{"compound": "Mg₃Ag₂Al₄ intermetallic", "space_group": "C2/m, #12", "method": "DFT (r2SCAN)", "average Bader volume of Mg [Å3]": 7.1, "average Bader volume of Ag [Å3]": 30.2, "average Bader volume of Al [Å3]": 22.1}
{"compound": "yttrium selenide (Y₂Se₅)", "space_group": "Cmcm, #63", "method": "r²SCAN+rVV10", "average Bader volume of Y [Å3]": 14.5, "average Bader volume of Se [Å3]": 26.3}
{"compound": "thallium molybdenum oxide (Tl₆MoO₁₂)", "space_group": "R3̄, #148", "method": "DFT (r2SCAN)", "average Bader volume of Tl [Å3]": 15.8, "average Bader volume of Mo [Å3]": 8.6, "average Bader volume of O [Å3]": 12.9}
{"compound": "ZrFeAl₂ intermetallic", "space_group": "P2₁/m, #11", "method": "DFT (r2SCAN)", "average Bader volume of Zr [Å3]": 15.5, "average Bader volume of Fe [Å3]": 23.6, "average Bader volume of Al [Å3]": 12.9}
{"compound": "LaScIr₄ intermetallic", "space_group": "F4̄3m, #216", "method": "DFT (r2SCAN)", "average Bader volume of La [Å3]": 18.4, "average Bader volume of Sc [Å3]": 11.1, "average Bader volume of Ir [Å3]": 19.5}
{"compound": "ZrTa₄Ir₅ intermetallic", "space_group": "P4/mmm, #123", "method": "DFT (r2SCAN)", "average Bader volume of Zr [Å3]": 12.9, "average Bader volume of Ta [Å3]": 12.8, "average Bader volume of Ir [Å3]": 19.5}
{"compound": "ScCuSrTeS₂", "space_group": "Cmcm, #63", "method": "DFT (r2SCAN)", "average Bader volume of Sr [Å3]": 19.7, "average Bader volume of Cu [Å3]": 13.6, "average Bader volume of Sc [Å3]": 10.9, "average Bader volume of Te [Å3]": 38.1, "average Bader volume of S [Å3]": 30.8}
{"compound": "Ti₅CaSr₂Ba₂O₁₅", "space_group": "Pm, #6", "method": "DFT (r2SCAN)", "average Bader volume of Ba [Å3]": 20.2, "average Bader volume of Sr [Å3]": 15.6, "average Bader volume of Ca [Å3]": 12.4, "average Bader volume of Ti [Å3]": 6.8, "average Bader volume of O [Å3]": 12.6}
{"compound": "sodium nickel plutonium sulfide (NaNiPu₂S₄)", "space_group": "Cmcm, #63", "method": "DFT (r2SCAN)", "average Bader volume of Na [Å3]": 10.7, "average Bader volume of Ni [Å3]": 13.2, "average Bader volume of Pu [Å3]": 19.8, "average Bader volume of S [Å3]": 28.8}
{"compound": "titanium gallium germanide (Ti₈GaGe₂)", "space_group": "C2/m, #12", "method": "DFT (r2SCAN)", "average Bader volume of Ti [Å3]": 13.8, "average Bader volume of Ga [Å3]": 23.1, "average Bader volume of Ge [Å3]": 23.9}
{"compound": "LuOBr (lutetium oxide bromide)", "space_group": "P4/nmm, #129", "method": "r²SCAN+rVV10", "average Bader volume of Lu [Å3]": 12.9, "average Bader volume of O [Å3]": 11.6, "average Bader volume of Br [Å3]": 33.6}
{"compound": "WRu2Pt4", "space_group": "C2/m", "method": "DFT (r2SCAN)", "average Bader volume of W [Å3]": 12.6, "average Bader volume of Ru [Å3]": 13.6, "average Bader volume of Pt [Å3]": 15.9}